First-principles data

| Formula | Space group | Case | Functional | Result |
|---|---|---|---|---|
| GeSi5 | C222 | +3% biaxial strain in the (001) plane | r2SCAN | ΔE vs. the undeformed cell 19.23 meV per atom; average of the two in-plane principal stresses (tension taken as positive) 4.866 GPa |
| LuHBrI | P-3m1 | - | optB88-vdW | bulk modulus K 35 GPa |
| calcium dihydride | Fm-3m | -0.5% biaxial strain in the (001) plane | PBEsol | ΔE vs. the undeformed cell 0.285 meV per atom; average of the two in-plane principal stresses (tension taken as positive) -0.532 GPa |
| NbCo2Cu3Al2 | P3m1 | - | r2SCAN | electronic density of states near the Fermi level (within about 0.2 eV) 0.647 states/eV per atom |